Calculated properties

Formula	System	Method	Remark	Energy to incorporate Al from α-Al₂O₃ and H$_2$O while expelling monoclinic ZrO$_2$ [eV per Al]	abs. change in face-to-face E$_{vac}$ offset (doped vs. undoped) [eV]
a free-standing (001) film of 6 cation layers cut from antipolar orthorhombic (Pbca) ZrO2	indexed on a 10.1 × 5.3 × 5.1 Å cell, bare, doped with 1 Al for Zr and 1 interstitial H per 53 Å² cell, dopants in the middle layers	r2SCAN on r2SCAN+rVV10 geometries	not checked against measurements; includes a lasting rearrangement of the host; includes a rearrangement of a face	0.833	1.07